SrAsF7 (010) (No. 2), F termination above F
functional: DFT-r2SCAN
computed energy gap at the surface: 5.50 eV

AgV(SO4)2 (R-3), (10-11) surface, ending in half a plane of VO2 over O
functional: r2SCAN+U
on-site magnetic moment μ of the outermost V atoms: 1.50 Bohr magnetons

ordered Ba0.75Sr0.25O (010) (No. 65), BaSrO2 termination above Ba2O2, from the bulk band edges
functional: DFT-r2SCAN
ionisation energy: 3.46 eV

Ba3FeIr2O9 (P63/mmc), (0001) surface, ending in half a plane of Fe over 3 O
functional: DFT-r2SCAN
surface energy σ: 1.17 J m-2

Sc2Sr3O6 (No. 139), nitrogen incorporated on the oxygen sublattice, site 4e at 0 0 0.3
functional: r2SCAN with HSE06 band edges
remark: further charges may be stable
free-to-bound emission linewidth at 300 K (electron capture in charge state 0): 0.64 eV

VTe4 (101) (No. 124), Te termination above Te and V, from the bulk band edges
functional: r2SCAN+rVV10
CBM depth below vacuum: 4.76 eV

calcium orthostannate (No. 55), calcium antisite on the tin site, in the growth that favours it most
functional: r2SCAN with HSE06 band edges
defect formation energy of the +1 charge state for E_F at the valence band edge: 2.89 eV
defect formation energy of the -1 charge state for E_F at the valence band edge: 4.23 eV
defect formation energy of the -2 charge state for E_F at the valence band edge: 6.34 eV

zinc-blende GaSb (F-43m), Ga on Sb's site next to Si on Sb's site
functional: DFT-r2SCAN
ΔE relative to the closest pair (lowest found, q = -3, d = 6.13 Å): -0.13 eV